Calculated properties

CdHg3STe3 (space group Amm2) by HSE06 → E_form -0.33 eV/atom
TaAlCo4 (space group F-43m) by RPA@PBEsol (remark: doubtful: it includes the strain energy of another functional's geometry) → E_form -0.16 eV/atom
TiFr2Cl6 (space group Fm-3m) by PBEsol → E_form -1.90 eV/atom
Pb2Zr2CGe3 (space group Pmm2) by HSE06 → E_form 0.46 eV/atom